Calculated properties

substitutional H at the Co site 3.8 Å below the Co/Si-terminated CoSi2(110) surface, H at the side of the vacancy, vacancy formation included | RPBE on rescaled rev-vdW-DF2 geometries (remark: the same calculation in rev-vdW-DF2 missed its lab check on pure metals) | substitution energy (H taken from gaseous ½ H2, Co returned to ferromagnetic solid Co): 2.49 eV